{"compound": "aminated monoclinic HfO2(001), with 3.8 bridging NH2 and 3.8 bridging OH per nm²", "system": "reaction MoCl5 → MoCl4* + Cl*, 1.06 nm² cell", "method": "r²SCAN+rVV10", "remark": "an unconfirmed saddle; the saddle may be that of another motion; the slab has a lower form", "Bader partial charge on the reacting Hf atom in the transition-state structure [e]": 2.66, "Bader partial charge on the reacting O atom in the transition-state structure [e]": -1.18, "Bader partial charge on the reacting Mo atom in the transition-state structure [e]": 2.25, "Bader partial charge on the reacting Cl atom in the transition-state structure [e]": -0.70}
{"compound": "a-Si3N4 with an areal density of 4.3 per nm² for NH2 and 4.3 per nm² for NH", "system": "reaction N-H* + Hf(NMe2)4 → N-Hf(NMe2)3* + HNMe2 (Hf(NMe2)4 = tetrakis(dimethylamido)hafnium) at a full inhibitor layer of (3-aminopropyl)triethoxysilane (bound by APTES → SiC9H22NO3* + H*; 1.7 per nm²), less one molecule per cell,, A = 1.16 nm² per cell", "method": "r²SCAN+rVV10", "remark": "one patch of a glass that a learned potential made; the slab has a lower form", "Bader partial charge on the reacting Hf atom in the transition-state structure [e]": 2.50}